{"compound": "CoBiLiF₆", "space_group": "P-31c", "method": "HSE06", "calculated VBM–CBM gap [eV]": 5.02}
{"compound": "Cd₅TeS₄", "space_group": "R3m", "lab value": "CdS0.8Te0.2 (alloy): optical gap = 2.0 eV (film, direct allowed transition, Tauc plot)", "method": "HSE06", "calculated VBM–CBM gap [eV]": 0.62}
{"compound": "Hf₂ULi₂Se₆", "space_group": "C2/m", "method": "r2SCAN", "calculated VBM–CBM gap [eV]": 0.00}
{"compound": "LaCdSbO", "space_group": "P4/nmm", "method": "HSE06", "calculated VBM–CBM gap [eV]": 1.33}
{"compound": "K₃CaAs₂O₈", "space_group": "C2/m", "method": "r2SCAN", "calculated VBM–CBM gap [eV]": 1.44}
{"compound": "PtBa₃O₆", "space_group": "C2/m", "method": "HSE06", "calculated VBM–CBM gap [eV]": 0.49}
{"compound": "CoRh2TiO6", "space_group": "R3", "method": "HSE06", "calculated VBM–CBM gap [eV]": 2.79}
{"compound": "AgYO₂", "space_group": "Pnma", "method": "HSE06", "calculated VBM–CBM gap [eV]": 2.94}